Calculated properties

formula, symmetry, theory, Curie temperature (Tc) [K], mean-field critical temperature [K], Curie–Weiss temperature [K], total magnon bandwidth W_mag [meV]
ZrFeSi, Pnma, r²SCAN, 627, 868, 868, 330